S atom loss from gas-phase PS2⁻ to give PS⁻ by ωB97M-V//ωB97X-D3(BJ) (remark: not checked against measurements) → energy change on dissociation at 0 K 4.77 eV